Computed values

* Ba2CaTeO6 (Fm-3m), at 12 GPa: PBE0@PBE theoretical band gap 6.67 eV
* Mn3Co3Sn2 (P-4m2), -1.6% biaxial strain in the (001) plane: PBEsol strain normal to the (001) plane 1.803 %